DFT results

Q: What does r²SCAN give for a silver substitutional on copper in CuTa2O6 (Imm2, no. 44) (substitution level 1/4)?
A: The net spin magnetisation per cell is 2 Bohr magnetons and the maximum site-projected spin moment is 0.642 Bohr magnetons.